{"compound": "Si vacancy near the interface of a SiO2 layer on 4H-SiC(1-100)", "system": "4H-SiC, 1.1 Å in from interface 2, bonding 3 C + 1 O", "method": "HISS", "remark": "one site in one model; the defect moves or rebonds away from this site; includes a wider rearrangement of the stack; its rebonding leaves an atom further out short of a bond; a broken-symmetry spin state; the same calculation in HSE06 missed its lab check", "ε(0/-2) − E_VBM, 4H-SiC [eV]": 2.67}